HSE06 run on Y2SiTe4 in R-3m finished: calculated E_gap = 1.40 eV
r2SCAN+U run on rhodium titanium chloride Rh2Ti3Cl18 in I4122 finished: density = 2.78 g/cm^3, energy relative to competing phases = 39 meV/atom
r²SCAN run on Ba-Pd compound Ba8Pd11 in R-3m finished: density = 7.46 g/cm^3, energy relative to competing phases = 133 meV/atom, E_coh = 3.71 eV atom⁻¹, DOS(EF) = 0.32 per eV per atom
an optimally tuned hybrid (PBE-based, with a spin-orbit correction) run on GeSe2 in P42/nmc finished: excess of the minimum direct energy gap over Eg as predicted by the optimally tuned hybrid = 0.00 eV
r2SCAN+rVV10 run on TlRhS2 in R-3m, (0001) surface finished: ionisation energy = 3.35 eV
a search for surface states (r2SCAN) run on MgCdSi2As4 in Pc finished: calculated total extent of surface states into the band gap = 0.32 eV, calculated in-gap extent of occupied surface states above the bulk VBM = 0.00 eV, calculated extension of empty surface states into the gap from the conduction band edge = 0.32 eV
r²SCAN run on TiO2 in Pc finished: density = 4.69 g/cm^3, E_coh = 6.71 eV atom⁻¹ [lab value: TiO2 (phase not stated): cohesive energy = 6.62 eV per atom; TiO2 (rutile, P42/mnm): density = 4.25 g/cm³]
r2SCAN+U run on La10Mg5Ga2Ge3O29 in P1 finished: density = 6.52 g/cm^3, energy relative to competing phases = 35 meV/atom
PBEsol+U+V (U and V by linear response) run on CaVSi2O6 in C2/c, element: V finished: Eg (PBEsol+U+V) = 3.85 eV
r²SCAN run on radium barium tungsten oxide RaBaWO5 in Pnma finished: ΔHf = -2.91 eV atom⁻¹
HSE06 run on BeB6C in C2/m finished: calculated smallest direct band-gap energy Eg,dir = 1.41 eV
band alignment in G0W0 (on r2SCAN's bands) run on cubic BP, (110) surface plane finished: IP (G0W0) = 6.46 eV, electron affinity χ of the lowest-energy surface from G_0W_0 = 4.32 eV